First-principles data

| Compound | Space group | Case | Functional | Remark | Result | measured |
|---|---|---|---|---|---|---|
| CsK2Sb | Fm-3m | -1% biaxial strain in the (001) plane | DD-RSH-CAM | - | calculated energy gap 1.7 eV | CsK2Sb (cubic, AlCu2Mn type, Fm-3m): band gap = 1.0 eV (p-type) |
| La6Sn3O2 | I4/mmm | - | HSE06 hybrid DFT | without LO-TO splitting | top zone-centre optical mode 289 cm⁻¹ | - |
| TaAu5 | C2/m | external pressure of 9 GPa | r2SCAN meta-GGA | - | lowest zone-centre optic mode frequency (negative when imaginary) 46.13 cm⁻¹ | - |
| W2Se5O | I4/mmm | - | HSE06 hybrid DFT | - | V/N 26 Å³/atom | - |
| strontium thioaluminate (SrAl2S4) | I422 | - | DFT (PBEsol) | - | lowest zone-centre optic mode frequency (negative when imaginary) 61.59 cm⁻¹; average high-frequency dielectric constant 4.856; n_avg (long-wavelength limit, mean over directions) 2.204; optical anisotropy Δn (n_e − n_o) 0.122 | - |
| SrInO6I | P312 | - | r²SCAN+D3(BJ)-ATM | - | calculated minimum direct energy gap 3.090 eV | - |
| SrTiSi2O7 | Cmcm | +1.5% uniaxial strain along [001], other dimensions held | r2SCAN meta-GGA | - | total (electronic + ionic) dielectric constant 10 | - |
| BaMgOPo | P63mc | - | PBEsol+U | - | calculated minimum direct energy gap 1.734 eV | - |